Pt2Pd2Rh [C2/m, no. 12] (on the lattice of RhNi2Pt2) was studied in SCAN+rVV10, where its density of states within about 0.2 eV of the Fermi energy equals 1.471 states/eV per atom.
Within DD-RSH-CAM, hexagonal NiSrO3 (+1.6% biaxial strain in the (11-20) plane) is found to have a calculated energy band gap of 4.11 eV.